Simulation summary

Compound & Case & Functional & Remark & Isotropic ¹⁷O hyperfine coupling [MHz] & Principal ¹⁷O hyperfine value (smallest in size) [MHz] & Principal ¹⁷O hyperfine value (middle in size) [MHz] & Principal ¹⁷O hyperfine value (largest in size) [MHz] \\
\hline
low-density a-InGaZnO$_4$ (ρ = 4.75 g/cm³) & O atom (neighbours Zn at 1.98 Å (which has 4 O), In at 2.05 Å (5 O), In at 2.05 Å (2 O); 3.23 Å from the defect) at an O vacancy holding one H (charge 0; as H on metal; the missing O was bonded to 2 In and 1 Ga; nearest metals Ga at 1.8 Å, In at 2.0 Å, In at 3.0 Å, Zn at 3.1 Å and In at 3.8 Å) & r2SCAN meta-GGA & not checked against measurements; a learned potential made the glass; this form is never the stable one in HSE06 & -50.6 & -29.4 & -31.2 & -91.3 \\